Calculated properties

## MgPb3SnTe5 in R-3m, R3m order with 14% unlike pairs
GAM results
remark: doubtful: it includes the strain energy of another functional's geometry
total energy with respect to the R3m configuration with 29% unlike-atom pairs: 3.331 meV atom⁻¹

## Al5P2AsSb2 in R3m, R3m order with 21% unlike pairs
N12 results
remark: doubtful: it includes the strain energy of another functional's geometry
total energy with respect to the R3m configuration with 29% unlike-atom pairs: -0.261 meV atom⁻¹